Simulation summary

| Compound | Symmetry | Case | Theory | Average outward displacement of the defect's nearest neighbors [Å] | Greatest distance moved by any host atom [Å] |
|---|---|---|---|---|---|
| NaLiTa2O6 | R3 | neutral Ta vacancy (site 1 of 2), 40-atom cell | GGA-PBE | 0.218 | 0.594 |